According to HSE06 on r2SCAN+rVV10 geometries, a free-standing (001) film of 5 cation layers cut from non-polar orthorhombic (Pbcn) ZrO2 (indexed on a 5.0 × 5.6 × 5.2 Å cell, bare) (remark: not checked against measurements; the Pbcn crystal isn't quite a minimum; the k-mesh can miss a band edge) has an ionisation potential referenced to the higher of the two faces' vacuum levels of 8.36 eV, an ionisation energy I measured to the lower of the slab's two vacuum levels of 7.12 eV, a χ (face with higher E_vac) of 3.50 eV, an electron affinity relative to the lower of the film's two vacuum levels of 2.26 eV and a computed electronic band gap (counting any surface states) of 4.9 eV.
At the HSE06 on r2SCAN+rVV10 geometries level, a free-standing (001) slab of polar orthorhombic (Pca21) HfO₂ with 6 cation layers (biaxially strained by +3%, bare surfaces, polar axis [001], surface polarity assigned as cut) (remark: not checked against measurements; the film left that phase as it relaxed, and what it became depends on the search; the k-mesh can miss a band edge) shows an ionisation energy EI on the P+ side of 8.33 eV, an ionization potential of the negatively polarized surface of 8.33 eV, an Eea (positively polarised face) of 3.12 eV, an EA of the negatively polarized surface of 3.12 eV and a computed electronic band gap (counting any surface states) of 5.2 eV.
According to r2SCAN+rVV10, a free-standing TiO₂(101) thin film (rutile, P42/mnm, 6 cation layers) (2×1 cell, with 2 × (O replaced by 2 F) on each face per 50 Å² cell) (remark: the same calculation in HSE06 missed its lab check; the k-mesh can miss a band edge) has an ionization energy (IE) from the bulk VBM to the mean vacuum level of the two faces of 8.18 eV.
According to r2SCAN+rVV10, a free-standing (101) slab of polar orthorhombic (Pca21) Hf₀.₅Zr₀.₅O₂ with 8 cation layers (P ∥ c, alt. Hf/Zr planes, Cl⁻ ads. on (+) face, H⁺ ads. on (−) face, 1 each per 37 Å²) (remark: not checked against measurements; sensitive to the arrangement of H; the k-mesh can miss a band edge) has an ionisation energy EI on the P+ side of 7.29 eV, an ionization potential of the negatively polarized surface of 5.94 eV, an Eea (positively polarised face) of 3.08 eV, an EA of the negatively polarized surface of 1.73 eV and a computed electronic band gap (counting any surface states) of 4.2 eV.
According to one-shot HSE06 on r2SCAN+rVV10 orbitals and geometries, a free-standing GeO₂(101) thin film (rutile, P42/mnm, 3 cation layers) (clean surface) (remark: not checked against measurements; it may have no barrier to the lower form; only metastable; the k-mesh can miss a band edge) has a mean ionization potential (IP) of the top and bottom surfaces of 8.57 eV, a mean electron affinity of the two faces of 4.96 eV and a computed electronic band gap (counting any surface states) of 3.6 eV.